{"compound": "Zr3SeTe5", "space_group": "P3m1, trigonal", "system": "under biaxial strain of +1.6% in the (0001) plane", "method": "DFT-LDA", "density of states within about 0.2 eV of the Fermi level [states/eV per atom]": 0.279}
{"compound": "In2Ga2NSb3", "space_group": "P3m1, trigonal", "system": "using the In2Al2NSb3 cell parameters", "method": "HSE06 hybrid DFT", "density of states within about 0.2 eV of the Fermi level [states/eV per atom]": 0.113}
{"compound": "TiMoSiGe", "space_group": "Pmm2, orthorhombic", "method": "r2SCAN meta-GGA", "density of states within about 0.2 eV of the Fermi level [states/eV per atom]": 0.486}
{"compound": "MoZn6", "space_group": "Fm-3m, cubic", "method": "DFT (PBEsol)", "density of states within about 0.2 eV of the Fermi level [states/eV per atom]": 0.727}
{"compound": "W2TaMo3", "space_group": "P4mm, tetragonal", "method": "DFT-LDA", "density of states within about 0.2 eV of the Fermi level [states/eV per atom]": 0.480}
{"compound": "HfW2S2Se4", "space_group": "P3m1", "method": "HSE06 hybrid DFT", "density of states within about 0.2 eV of the Fermi level [states/eV per atom]": 0.212}
{"compound": "IrAgTe4", "space_group": "P2/m", "system": "at 1 GPa", "method": "DFT-LDA", "density of states within about 0.2 eV of the Fermi level [states/eV per atom]": 0.404}
{"compound": "A15 Nb3Ir", "system": "under biaxial strain of -0.5% in the (001) plane", "method": "r2SCAN meta-GGA", "density of states within about 0.2 eV of the Fermi level [states/eV per atom]": 0.570, "energy relative to the unstrained cell [meV/atom]": 1.380, "mean in-plane stress, positive in tension [GPa]": -2.594}
{"compound": "Ag2Se", "space_group": "P-3m1, trigonal", "method": "DFT (PBEsol)", "density of states within about 0.2 eV of the Fermi level [states/eV per atom]": 0.278, "mean Fermi velocity [10⁵ m/s]": 4.613}
{"compound": "CuAl", "space_group": "Pm-3m, cubic", "system": "under biaxial strain of +1.6% in the (001) plane", "method": "BEEF-vdW", "density of states within about 0.2 eV of the Fermi level [states/eV per atom]": 0.318, "mean Fermi velocity [10⁵ m/s]": 9.251, "mean in-plane stress, positive in tension [GPa]": -2.554}
{"compound": "Hf4AsSnN2", "space_group": "P-6m2, hexagonal", "method": "WC", "density of states within about 0.2 eV of the Fermi level [states/eV per atom]": 0.296}
{"compound": "K2AuBr2Cl2", "space_group": "Cmmm, orthorhombic", "system": "under biaxial strain of -1.5% in the (001) plane", "method": "HSE06 hybrid DFT", "density of states within about 0.2 eV of the Fermi level [states/eV per atom]": 0.400, "energy relative to the unstrained cell [meV/atom]": 1.232, "mean in-plane stress, positive in tension [GPa]": -0.477}